First-principles data

HgZn3S4 in Cm, (010) surface, 9.6 Å film / DFT-PBEsol / electron affinity (EA) 4.11 eV
stishovite (SiO2) in P42/mnm, (110) surface, 11.9 Å film / DFT (LDA) / electron affinity (EA) 4.22 eV; vs experiment: SiO2 (amorphous): electron affinity 0.9 eV (300 K, approximate)
Hf4S3Se5, sheet / DFT-HSE06 / electron affinity (EA) 4.81 eV
Hf₂N₂O in I4/mmm, no. 139, (1 0 1) surface plane, 11.2 Å film / PW91 / electron affinity (EA) 2.72 eV
CaSO4 in F-43m, (110) surface, 9.1 Å film / HSE06@PBE / electron affinity (EA) 2.22 eV
ordered Cd₀.₂Hg₀.₄Zn₀.₄Te in Imm2, no. 44, (0 1 0) surface plane, 4.5 Å film / DFT-PBEsol / electron affinity (EA) 3.56 eV
MgTa2O6 in P42/mnm, (100) surface, 4.8 Å film / DFT-PBE / electron affinity (EA) 4.73 eV
Cd₂P₃I in C2/c, no. 15, (0 0 1) surface plane, 3.7 Å film / revPBE / electron affinity (EA) 3.37 eV
ordered Ga₀.₇₅Al₀.₂₅P₀.₇₅As₀.₂₅ in Cm, no. 8, (0 1 0) surface plane, 9.8 Å film / DFT-PBE / electron affinity (EA) 4.32 eV
PtNa₂O₂ in Immm, no. 71, (0 1 0) surface plane, 4.6 Å film / HSE06@PBE (remark: doubtful: the step to a band edge, which was taken from another method's bands, may not hold here) / electron affinity (EA) 2.33 eV
SiTe2 in I-42d, (110) surface, 20.0 Å film / DFT-r2SCAN / electron affinity (EA) 4.52 eV
ordered Hf₀.₅Zr₀.₅O₂, film, in (001) orientation,, about 8 Å thick ({101} on the underlying tetragonal axes), with Se for the outermost O / DFT (LDA) / electron affinity (EA) 5.20 eV
alpha-lead monoxide in P4/nmm, no. 129, 2D form, 1 layer / r2SCAN+rVV10 / electron affinity (EA) 1.78 eV
ordered Hf₀.₅Ti₀.₅O₂ in P2₁/m, no. 11, (0 1 0) surface plane, 3.6 Å film / DFT-PBE (remark: doubtful: the cells may differ in a second way, such as a distortion that only some of them made, so their differences needn't come from the stated change) / electron affinity (EA) 4.05 eV
wurtzite lithium chloride, (11-20) surface plane, 9.8 Å film / HSE06+D3(BJ) / electron affinity (EA) 1.42 eV
WMoS2Te2, sheet / HSE06@PBE (remark: doubtful) / electron affinity (EA) 4.35 eV